Simulation summary

According to HSE06 hybrid DFT, MgLuY (I4mm) (in the unit cell of MgLaY) (remark: doubtful: the average over energy may be far from the value at the Fermi level itself, and can even change the other way) has a density of states within about 0.2 eV of the Fermi level of 0.952 states/eV per atom.
At the HSE06 hybrid DFT level, B2 CoGa (biaxial ε_∥ = +1%, (111) plane) shows a density of states within about 0.2 eV of the Fermi level of 0.282 states/eV per atom, a mean Fermi velocity of 4.065 10⁵ m/s, an energy relative to the unstrained cell of 2.713 meV/atom and a mean in-plane stress, positive in tension of 3.798 GPa.